Task: estimate the r2SCAN result for Ti8PdAu3 in P4/mmm.
Answer: bare Drude plasma energy 3.51 eV, minimum unscreened plasma energy over polarizations 2.84 eV, lowest-energy plasmon 12.70 eV, −ε′/ε″ (633 nm) 0.12, percentage of solar radiation absorbed by an opaque slab 40 % and T_lum (film thickness 10 nm) 17 %

Q: What does r²SCAN+rVV10 shifted to the HSE06 gap give for K₃Er₂SbTe₆ in C2/m (remark: 4f levels left out)?
A: The calculated absorption threshold measured from the band-gap energy is 0.11 eV, the direct absorption onset at α = 10 μm⁻¹ is 2.62 eV, the 589 nm absorption coefficient due to k-conserving transitions is 0.00 per μm and the photovoltaic efficiency limit of a 0.5 μm film from direct optical transitions is 10.0 %.

Q: What does r²SCAN+U give for BaCu₃V₂O₈(OH)₂ in P-1?
A: The ΔE_hull is 0.0 meV per atom and the mass density is 4.67 g/cm^3.
Experimentally, BaCu3V2O8(OH)2 (vesignieite) has a density of 4.604 g/cm³ (single crystal, observed specific gravity).

Task: estimate the r2SCAN result for In₃O₃(PO₄) in R3m.
Answer: B/G ratio 4.56, longitudinal acoustic velocity 5.42 km s⁻¹, transverse sound velocity 2.23 km s⁻¹, Debye-averaged speed of sound 2.53 km s⁻¹, Debye characteristic temperature 313 K and glass limit of κ_lat 0.95 W/m·K